Computed values

In4Se3S [Pm-3m], +3% uniaxial strain along [111], other dimensions held
functional: PET-OMat-S (machine-learned potential)
lowest optical phonon frequency at Γ (imaginary shown as negative): -36.76 cm-1